Simulation summary

formula, space group, system, theory, remark, result, measured
InGaNSb, P3m1, -1% biaxial strain in the (0001) plane, r2SCAN, -, DOS within ~0.2 eV of E_F 0.199 states/eV per atom, -
CoCu2Ni, Cm, using the CoPt2Ni cell parameters, PBEsol, -, DOS within ~0.2 eV of E_F 1.076 states/eV per atom; mean magnitude of the group velocity on the Fermi surface 2.362 10⁵ m/s; spin polarization near the Fermi level -63.61 %; largest local spin magnetic moment μ_spin 1.777 Bohr magnetons, -
NbTa2Ge2Si4, C2, -, r2SCAN, -, DOS within ~0.2 eV of E_F 0.337 states/eV per atom, -
CaAl2, P6/mmm, initial structure: P-3m1, PBEsol, -, DOS within ~0.2 eV of E_F 0.433 states/eV per atom, -
Ta2Si3C5, R3m, -, LAK, -, DOS within ~0.2 eV of E_F 0.227 states/eV per atom, -
bct Sn, I4/mmm, -, PBEsol, -, DOS within ~0.2 eV of E_F 0.538 states/eV per atom; mean magnitude of the group velocity on the Fermi surface 15.09 10⁵ m/s; Hill shear modulus 12.73 GPa; modulus of elasticity (Hill average) 35.49 GPa; C11 60.74 GPa; C12 49.91 GPa, "Sn (I41/amd): Young's modulus 54.3 GPa (polycrystal, 291 K, cast, static or longitudinal vibrations); Sn (tetragonal, I41/amd): shear modulus 20.4 GPa (polycrystal)"
LiAg2Al, Fm-3m, -, PBE, -, DOS within ~0.2 eV of E_F 0.279 states/eV per atom; mean magnitude of the group velocity on the Fermi surface 12.02 10⁵ m/s; Hill shear modulus 33.87 GPa; modulus of elasticity (Hill average) 88.14 GPa; C11 95.26 GPa; C12 63.29 GPa, -
InAlO3, Pm-3m, -, PBE, -, DOS within ~0.2 eV of E_F 0.261 states/eV per atom; Hill shear modulus 81.78 GPa; modulus of elasticity (Hill average) 213.1 GPa; C11 266.7 GPa; C12 137.3 GPa; C44 95.65 GPa, -
In3GaAsBi3, Pmm2, using the In3GaAsSb3 cell parameters, LDA, doubtful, DOS within ~0.2 eV of E_F 0.105 states/eV per atom, -
TiNbRu2, Fm-3m, at 10 GPa, r2SCAN, doubtful, DOS within ~0.2 eV of E_F 0.723 states/eV per atom, -
TaSbCl, P3m1, at 4 GPa, vdW-DF-cx, -, DOS within ~0.2 eV of E_F 0.427 states/eV per atom; mean magnitude of the group velocity on the Fermi surface 5.468 10⁵ m/s, -
MnP-type nickel monosilicide, Pnma, (001) plane strained biaxially by +0.8%, PBEsol, "doubtful: the k-mesh, or the interpolation on it, may be too coarse", DOS within ~0.2 eV of E_F 0.260 states/eV per atom, -
Li2CuGaAs2, R3m, at 10 GPa, PBE, -, DOS within ~0.2 eV of E_F 0.076 states/eV per atom, -
copper gallium oxide, Cmmm, "Cmmm starting geometry, form 1", PBE+D3(BJ), doubtful, DOS within ~0.2 eV of E_F 0.255 states/eV per atom, -
ordered HgS0.5Te0.5, R3m, using the Cd2STe cell parameters, PBEsol, -, DOS within ~0.2 eV of E_F 0.083 states/eV per atom; Hill shear modulus 12.13 GPa; modulus of elasticity (Hill average) 33.83 GPa; C11 74.45 GPa; C12 42.75 GPa; C13 40.67 GPa, -
CsCl-type TiRu, -, -, PBE, -, DOS within ~0.2 eV of E_F 0.257 states/eV per atom; mean magnitude of the group velocity on the Fermi surface 7.063 10⁵ m/s, -
Sn2Si2CGe3, R3m, (0001) plane strained biaxially by -1%, PBEsol, -, DOS within ~0.2 eV of E_F 0.099 states/eV per atom; strain-induced change in total energy 2.404 meV per atom; average of the two in-plane principal stresses (tension taken as positive) -1.735 GPa, -
GeSSe, P-3m1, -, PBE, -, DOS within ~0.2 eV of E_F 0.198 states/eV per atom, -
Ag2Cu3NiSn2, Amm2, "+2% equibiaxial strain in (001), other strain components zero", PBEsol, -, DOS within ~0.2 eV of E_F 0.416 states/eV per atom; average of the two in-plane principal stresses (tension taken as positive) 4.902 GPa, -
Zr2TiPdSi4, Pm, "-3.6% equibiaxial strain in (001), other strain components zero", PBEsol, -, DOS within ~0.2 eV of E_F 0.574 states/eV per atom, -
aluminum antimonide, I-4m2, -, PBE, -, DOS within ~0.2 eV of E_F 0.387 states/eV per atom; mean magnitude of the group velocity on the Fermi surface 11.65 10⁵ m/s, -
Zr3CN, R3c, -, LDA (VWN), -, DOS within ~0.2 eV of E_F 0.746 states/eV per atom, -
simple cubic germanium, Pm-3m, -, PBE, -, DOS within ~0.2 eV of E_F 0.483 states/eV per atom; mean magnitude of the group velocity on the Fermi surface 13.88 10⁵ m/s; Hill shear modulus 23.80 GPa; modulus of elasticity (Hill average) 63.92 GPa; C11 141.6 GPa; C12 30.78 GPa, "Ge (Fd-3m): shear modulus 54.8 GPa, Young's modulus 132 GPa"
MnFeCo3Ni3, P4mm, -, AM05, -, DOS within ~0.2 eV of E_F 1.282 states/eV per atom; spin polarization near the Fermi level 4.03 %; largest local spin magnetic moment μ_spin 2.579 Bohr magnetons, -
InGaSbAs3, P3m1, using the InGaAlAs3 cell parameters, PBE, -, DOS within ~0.2 eV of E_F 0.479 states/eV per atom, -
silicon carbide, P-6m2, -, PBEsol, -, DOS within ~0.2 eV of E_F 0.289 states/eV per atom; mean magnitude of the group velocity on the Fermi surface 10.75 10⁵ m/s; E − E(R3m) 1236 meV per atom, -
MoRu, P4/mmm, using the MoCu cell parameters, r2SCAN, -, DOS within ~0.2 eV of E_F 1.152 states/eV per atom; mean magnitude of the group velocity on the Fermi surface 5.832 10⁵ m/s, -
Mg3Cu2O5, I4/mmm, -, PBEsol, -, DOS within ~0.2 eV of E_F 0.264 states/eV per atom, -
ordered Zr0.5Ti0.5H, Pmmm, "+3% strain along [010], no Poisson relaxation", PBEsol, -, "DOS within ~0.2 eV of E_F 0.612 states/eV per atom; mean magnitude of the group velocity on the Fermi surface 2.763 10⁵ m/s; strain-induced change in total energy 4.779 meV per atom; uniaxial stress (+ tensile, − compressive) 5.369 GPa", -
B1 silver fluoride, -, (110) plane strained biaxially by -0.5%, r2SCAN, doubtful, DOS within ~0.2 eV of E_F 0.093 states/eV per atom, -
ordered Mg0.5Zn0.5Li3, P4/mmm, -, r2SCAN, -, DOS within ~0.2 eV of E_F 0.403 states/eV per atom, -
PdNi2, Immm, +1.5% uniaxial strain along [001], AM05, -, DOS within ~0.2 eV of E_F 1.766 states/eV per atom; mean magnitude of the group velocity on the Fermi surface 2.220 10⁵ m/s; spin polarization near the Fermi level -82.46 %; largest local spin magnetic moment μ_spin 0.751 Bohr magnetons, -